Computed values

- ZnCuPdCa (R3m, No. 160), Sr-for-Ca substitution, 1/8 substitution: HSE06 substitution energy 0.08 eV
- NiBa3O4 (R-3c, No. 167), Cs-for-Ba substitution, 1/12 substitution: GGA-PBEsol substitution energy 3.12 eV
- PbMgSe2 (C2/m, No. 12), S-for-Se substitution (next to 3 Mg and 3 Pb), 1/16 substitution: vdW-DF3-opt1 (remark: doubtful: it includes the strain energy of another functional's geometry) substitution energy -0.37 eV
- wurtzite-stannite CZGeS (Pmn21, No. 31), Ir-for-Zn substitution, 1/4 substitution: HSE06 substitution energy 3.25 eV
- ordered ZrIn0.5Al0.5 (P4/mmm, No. 123), Si-for-Al substitution, 1/8 substitution: HSE06 (remark: doubtful: it includes the strain energy of another functional's geometry) substitution energy -0.27 eV
- Cu2Au3 (I4/mmm, No. 139), Li-for-Cu substitution, 1/10 substitution: r2SCAN+rVV10 (remark: doubtful: it includes the strain energy of another functional's geometry) substitution energy -0.98 eV
- TiZrBa2O6 (Fm-3m, No. 225), vanadium-for-Ti substitution, 1/4 substitution: BEEF-vdW substitution energy 2.52 eV
- Sn2Pb3S3Se2 (Cm, No. 8), Sb-for-Se substitution (next to 6 Pb), 1/6 substitution: GGA-PBEsol substitution energy 1.74 eV
- calcite-type iron(III) borate, Co-for-Fe substitution, 1/8 substitution: r²SCAN substitution energy 1.71 eV
- Mn5Si3-type Y5Si3, Ga-for-Si substitution, 1/12 substitution: GGA-PBEsol substitution energy 0.64 eV
- In2Pt3 (P63/mmc, No. 194), Ag-for-In substitution (site 2 of 3), 1/16 substitution: r²SCAN substitution energy 2.13 eV
- Zr7Hf2 (P-62m, No. 189), Nb-for-Hf substitution, 1/6 substitution: r²SCAN substitution energy 0.40 eV
- BaRhPt2Ga4 (R-3m), Pd substituting for Rh, 1 in 4: PET-OMAD-S (machine-learned potential) substitution energy 0.12 eV
- Fe4NbTi (F-43m, No. 216), Os-for-Fe substitution, 1/16 substitution: PET-OMat-S (machine-learned potential) substitution energy -0.01 eV
- rhombohedral perovskite lanthanum aluminium oxide, Ta-for-Al substitution, 1/8 substitution: mBEEF (remark: doubtful: it includes the strain energy of another functional's geometry) substitution energy 4.60 eV
- PbHgNaSb (F-43m, No. 216), Sn-for-Sb substitution, 1/8 substitution: HSE06 (remark: doubtful) substitution energy 0.63 eV
- FeV3Hf2 (R-3m, No. 166), Sc-for-Hf substitution, 1/8 substitution: HSE06 (remark: doubtful: it includes the strain energy of another functional's geometry) substitution energy 0.78 eV
- In7Te10 (R32, No. 155), Pb-for-Te substitution (site 4 of 5), 1/20 substitution: HSE06 (remark: doubtful: it includes the strain energy of another functional's geometry) substitution energy 1.61 eV
- layered lithium niobite, Ru-for-Nb substitution, 1/8 substitution: GGA-PBEsol substitution energy 5.36 eV
- ZnBa2NAs (P21/m, No. 11), In-for-Zn substitution, 1/8 substitution: AM05 (remark: doubtful: it includes the strain energy of another functional's geometry) substitution energy 0.68 eV
- KN2O2SF5 (P21/m), Se substituting for S, 1 in 4: HSE06+D3(BJ) substitution energy 1.01 eV
- CaSb2 (calcium diantimonide) (Fddd, No. 70), Ga-for-Sb substitution (next to 4 Ca and 8 Sb), 1/16 substitution: r²SCAN (remark: doubtful: it includes the strain energy of another functional's geometry) substitution energy 0.48 eV
- L12-ordered Pt3Cr, Bi-for-Pt substitution, 1/24 substitution: r²SCAN (remark: doubtful) substitution energy 1.02 eV
- 1T-platinum disulphide, Nb-for-Pt substitution, 1/9 substitution: LDA (remark: doubtful: it includes the strain energy of another functional's geometry) substitution energy -0.50 eV
- pyrite-type MgSe2 (Pa-3), I substituting for Se, 1 in 16: PBEsol+D3 (remark: doubtful: it includes the strain energy of another functional's geometry) substitution energy 0.57 eV
- Al4CoMn3 (P4/mmm, No. 123), Ge-for-Al substitution (12-fold site), 1/16 substitution: LDA (remark: doubtful: it includes the strain energy of another functional's geometry) substitution energy 0.49 eV
- Bi2Al4O9 (Pbam), Cd substituting for Al (6-fold site), 1 in 8: GGA-PBEsol substitution energy 7.33 eV
- Ag2PdY3 (P-3m1, No. 164), Pt-for-Pd substitution, 1/6 substitution: GGA-PBEsol substitution energy -0.77 eV
- K2NiF4-type ZrBa2O4, Ge-for-O substitution (next to 1 Zr), 1/20 substitution: LDA (remark: doubtful: it includes the strain energy of another functional's geometry) substitution energy 8.70 eV
- La2SiO5 (lanthanum monosilicate) (P21/c, No. 14), Bi-for-Si substitution, 1/4 substitution: vdW-DF-C09 (remark: doubtful: it includes the strain energy of another functional's geometry) substitution energy 7.97 eV
- Au2VNb2 (I4/mmm, No. 139), Mo-for-vanadium substitution, 1/5 substitution: r²SCAN substitution energy -0.24 eV
- D0c AlPt3, Cr-for-Al substitution, 1/8 substitution: PET-OMat-S (machine-learned potential) substitution energy 2.06 eV